Simulation summary

hexagonal lanthanum sesquioxide, Hf_La-Hf_La, charge -1, spin 1/2, about C1 symmetry, nucleus: La with 7 O at 2.35 to 3.13 Å, 3.65 Å from the atom with the most spin
functional: r2SCAN on HSE06 geometries
remark: this charge is never the stable one; the cell is far too small for this state; the isotropic part lacks core polarization
isotropic ¹³⁹La hyperfine coupling a: 63.0 MHz
axial ¹³⁹La hyperfine coupling b (A∥ = a + 2b): 7.31 MHz

monoclinic HfO2 [P21/c], La on Hf's site next to interstitial Cu, charge -1, spin 1/2, about C1 symmetry, nucleus: La with 7 O at 2.24 to 2.46 Å, part of the defect, 3.05 Å from the atom with the most spin
functional: HSE
remark: hardly checked against measurements for such a metal; this charge is never the stable one; the isotropic part lacks core polarization
isotropic ¹³⁹La hyperfine coupling a: -5.26 MHz
axial ¹³⁹La hyperfine coupling b (A∥ = a + 2b): 0.27 MHz